Computed values

* Mo(110)-(2×1) with 0.5 ML of O in threefold hollow sites, surface Mo atom (bonded to 2 O and 10 Mo, and to O of the adsorbate; 1.1 Å below the adsorbate-free surface's top heavy atom) beside intact adsorbed AlMe2(OiPr), θ = 0.89 nm⁻²: r²SCAN+rVV10 (remark: at best metastable, as a reacted form is lower) smallest bond length d(Mo–O) 2.04 Å, longest Mo-O bond distance 2.17 Å, d_min(Mo–Mo) 2.56 Å, longest Mo–Mo bond length 3.20 Å, Mo–O bond length to the adsorbate 2.29 Å